1. methylated a-SiO2 slab modeling SiOCH, bearing 2.8 Si-CH3 groups and 1.4 OH groups per nm², reaction [C4H10O3Si]H* + Ru(EtCp)2 → [C4H10O3Si]Ru(EtCp)* + EtCpH (Ru(EtCp)2 = bis(ethylcyclopentadienyl)ruthenium) at a full inhibitor layer of butyltrihydroxysilane (bound by Si(nBu)(OH)3 → SiC4H11O3* + H*; 2.8 per nm²), surface cell area 1.45 nm², p = 10 Pa: transition-state theory on ωB97M-V//r2SCAN+rVV10 (remark: not checked against measurements; one patch of a glass that a learned potential made; the slab may have a lower form; with estimated vibrations) log₁₀ of the net reaction rate per surface site (s⁻¹) at 150 °C, side reactions ignored -22.4, log₁₀ of the net reaction rate per surface site (s⁻¹) at 250 °C, side reactions ignored -18.3, log₁₀ of the net reaction rate per surface site (s⁻¹) at 350 °C, side reactions ignored -15.6